Simulation summary

BEEF-vdW gives Sr substituting for Ca in CaTiF6 (C2/m) (1 in 4) (remark: doubtful: it includes the strain energy of another functional's geometry) a substitution energy of -0.02 eV. r2SCAN gives Nb substituting for Se in tetragonal MgSeO$_{4}$ (I$\bar{4}$, #82) (1 in every 8 substituted) a net spin moment of the cell of 1 μB and a largest spin moment on one atom of 0.238 μB. PBEsol predicts that the tetragonal Sc$_{5}$In$_{2}$Al (100) surface (I4/mmm, #139) (film thickness 6.7 Å) has a density of states within about 0.2 eV of the Fermi level of 1.538 states/eV per atom. r2SCAN gives the monoclinic ordered Mg$_{0.5}$Cd$_{0.25}$Zn$_{0.25}$S (010) surface (Cm, #8) (film thickness 6.0 Å) a mean distance to the nearest neighbour of 2.358 Å, a distance between the film's outermost nuclei of 4.338 Å and a shortest distance between two atoms of 2.245 Å. HSE06 gives monoclinic CuAgZnSiSe$_{2}$Te$_{2}$ (C2, #5) a density of 5.494 g/cm³, a mean distance to the nearest neighbour of 2.454 Å, a lattice constant a of 8.162 Å, a lattice constant b of 11.97 Å, a lattice constant c of 5.819 Å and a β of the conventional cell of 133.9 °. WC gives neutral In on the Sn site in orthorhombic Y$_{2}$In$_{5}$Sn (Pbam, #55) (simulation box of 32 atoms) a density of states within about 0.4 eV of the Fermi level of 0.419 states/eV per atom. HSE06 gives the rhombohedral Co$_{2}$AgCu (11$\bar{2}$0) surface (R$\bar{3}$m, #166) (film thickness 6.5 Å) a net magnetic moment of 0.98 μB per atom. HSE12 predicts that the orthorhombic MnAl$_{2}$Ge (001) surface (Cmcm, #63) (film thickness 7.9 Å) has a calculated band gap of 0.00 eV. PET-MAD-S 1.6 (machine-learned potential) predicts that Nb substituting for In in B2 PdIn (1 in every 16 substituted) has a substitution energy of 1.04 eV. r2SCAN+rVV10 predicts that Sn substituting for Al (15-fold site) in Fe3Al2Si3 (P-1) (1 in 8) (remark: doubtful) has a substitution energy of 1.87 eV. AM05 predicts that the (100) surface of NbTe4 (P4/mcc) (19.5 Å film) has a calculated band gap of 0.00 eV. When bulk NbTe4 (P4/mcc) is measured, the band gap is 0 eV (metallic, no gap). r2SCAN+D3(BJ) gives the tetragonal SrAg$_{2}$GaS$_{4}$ (100) surface (I$\bar{4}$2m, #121) (film thickness 16.8 Å) a calculated band gap of 0.00 eV.